Calculated properties

free-standing (001) slab of antipolar orthorhombic (Pbca) HfO₂ with 6 cation layers, hkl for a 10.0 × 5.2 × 5.0 Å cell, adsorbate-free, 2 Hf → Gd substitution + 1 O vacancy per 52 Å² cell, Gd in cation layer 1 from the surface by one-shot HSE06 on r2SCAN+rVV10 orbitals and geometries (remark: not checked against measurements) => solution energy with chemical potentials set by bixbyite-type Gd₂O₃ and m-HfO₂ -0.299 eV per Gd